Calculated properties

Ba2SrSc2S6 in No. 107 by PET-MAD-S 1.6 (machine-learned potential) (remark: doubtful: the cell and its end members may not have kept one structure) → energy of mixing from Ba3Sc2S6 and Sr3Sc2S6 in the Fmmm structure 13.11 meV/atom